DFT results

clean W(110), ZrCl4 adsorbed, 1.13 nm² cell by r2SCAN+rVV10 (remark: the adsorbed molecule has a nearly broken bond) -> shortest distance from the molecule's Zr to the surface's W 2.74 Å, shortest distance from the molecule's Cl to the surface's W 2.55 Å, Δd_max(Zr–Cl)/d_0 upon adsorption 26 %, net Bader charge on the adsorbed molecule -1.02 e